DFT results

[PBEsol] In₁₀Sn₄Bi (100) surface [I4/m], d_slab = 11.2 Å (remark: doubtful): mean density of states in a window of roughly ±0.2 eV centred on E_F = 0.330 states/eV per atom